DFT results

Calculations on an In atom (bonded to 6 O; 2.49 Å from the defect) at interstitial H (charge -1; as a hydroxyl; nearest metals Zn at 2.5 Å, In at 2.5 Å, Zn at 2.5 Å, In at 2.9 Å and Zn at 3.1 Å) in amorphous In-Zn oxide (In:Zn = 2:1) with LAK on r2SCAN geometries (remark: such values missed their lab check, which had only other elements; a learned potential made the glass; it may ionize in a larger cell; metals trap two of the electrons, and in HSE06 such forms are almost never as stable as charge +1) yield a C_Q(¹¹⁵In) of -111 MHz.
With r2SCAN meta-GGA, we obtain for an In atom (bonded to 6 O; to 5 O without the defect; 2.88 Å from the defect) at interstitial H (charge -1; as a hydroxyl; nearest metals Zn at 2.4 Å, In at 2.6 Å, In at 2.6 Å, In at 2.7 Å and In at 2.9 Å) in amorphous indium zinc oxide with an atomic In:Zn ratio of 5:1 (remark: such values missed their lab check, which had only other elements; a learned potential made the glass; metals trap two of the electrons, and in HSE06 such forms are almost never as stable as charge +1; includes a lasting rearrangement of the glass) a C_Q(¹¹⁵In) of 155 MHz and a quadrupolar asymmetry parameter ηQ of 0.06.
With LAK on r2SCAN geometries, we obtain for an In atom (bonded to 6 O; 3.30 Å from the defect) at interstitial H (charge -1; as a hydroxyl; nearest metals Ga at 2.5 Å, In at 2.5 Å, In at 2.9 Å, In at 2.9 Å and Ga at 2.9 Å) in amorphous indium gallium oxide with an atomic In:Ga ratio of 2:1 (remark: such values missed their lab check, which had only other elements; a learned potential made the glass; metals trap two of the electrons, and in HSE06 such forms are almost never as stable as charge +1; includes a lasting rearrangement of the glass) a C_Q(¹¹⁵In) of -325 MHz.
Calculations on an In atom (bonded to 5 O; to 6 O without the defect; 2.82 Å from the defect) at interstitial H (charge -1; as a hydroxyl; nearest metals In at 2.4 Å, In at 2.6 Å, In at 2.8 Å, In at 2.8 Å and In at 3.5 Å) in amorphous indium gallium oxide with an atomic In:Ga ratio of 3:1 with r2SCAN meta-GGA (remark: such values missed their lab check, which had only other elements; a learned potential made the glass; it may ionize in a larger cell; metals trap two of the electrons, and in HSE06 such forms are almost never as stable as charge +1; includes a lasting rearrangement of the glass) yield a C_Q(¹¹⁵In) of 169 MHz and a quadrupolar asymmetry parameter ηQ of 0.55.
Calculations on an In atom (bonded to 6 O; to 5 O without the defect; 3.90 Å from the defect) at an O vacancy with one H 2.5 Å away (charge -1; as H on metal; the missing O was bonded to 4 In; the metals nearest to the vacant site are In at 1.9 Å, In at 2.0 Å, In at 2.0 Å, In at 2.4 Å and In at 3.7 Å) in amorphous In-Ga-Zn oxide (In:Ga:Zn = 4:1:1) with HSE06 on r2SCAN geometries (remark: such values missed their lab check, which had only other elements; a learned potential made the glass; the structure isn't a minimum in HSE06; it may ionize in a larger cell; metals trap two of the electrons, and in HSE06 such forms are almost never as stable as charge +1; includes a lasting rearrangement of the glass) yield a C_Q(¹¹⁵In) of -216 MHz.